Rb2NaGaSb2 (space group Ibam); r²SCAN+rVV10 with independent particles and G0W0's gap, at long wavelengths; IPA birefringence Δn(0) in the static limit 0.228; independent-particle refractive index in the long-wavelength limit 2.71